1. chalcopyrite BeSnP2, anion: P: DFT-r2SCAN energy of hydrolysis to PH3 -2.28 eV per H₂O
2. La3SnN2 [P63/mmc]: DFT-r2SCAN volume 23.1 Å³/atom
3. RbSr3Pt8 [R3m, no. 160]: DFT-r2SCAN formation energy -0.77 eV/atom
4. double perovskite Sr2CaUO6: DFT-r2SCAN computed band gap 2.47 eV
5. Fe6Sn23 [Fm-3m, no. 225]: DFT-r2SCAN bulk modulus 56 GPa
6. Hf3ZrO [Cm]: RPBE adsorption energy of H by RPBE -1.13 eV
7. Tl3InS2 [P31m, no. 157]: r2SCAN+rVV10 formation energy -0.41 eV/atom
8. MnPd5 [Cmmm], (131) surface: DFT-r2SCAN work function 4.92 eV
9. Ca7SnGe16O40 [C2, no. 5]: DFT-r2SCAN electronic permittivity by r2SCAN 3.66
10. Mn6FeSnN2 [Fm-3m, no. 225]: DFT-r2SCAN shear modulus 81 GPa, Young's modulus 201 GPa
11. In24NbV7O56 [Fmm2, no. 42]: DFT-r2SCAN volume 12.1 Å³/atom
12. Tb5Pd2Bi(001) surface [I4/mcm, no. 140]: DFT-r2SCAN (remark: on the Bi side of (001), with the saddle 0.71 eV below the gas) barrier to splitting gaseous H2S in r2SCAN 0.00 eV